Computed values

r2SCAN predicts that an O atom (bonded to 2 In and 1 Ga; to 3 In and 1 Ga without the defect; 1.84 Å from the defect) at interstitial H (charge -1; as a hydroxyl; nearest metals In at 2.5 Å, Zn at 2.6 Å, In at 2.6 Å, Ga at 2.8 Å and Zn at 2.8 Å) in amorphous InGaZnO4 (cooled at 3 K/ps) (remark: such values missed their lab check; a learned potential made the glass; it may ionize in a larger cell; metals trap two of the electrons, and in HSE06 such forms are almost never as stable as charge +1) has a quadrupole coupling C_Q of ¹⁷O of 2.98 MHz and a field-gradient asymmetry η of 0.39.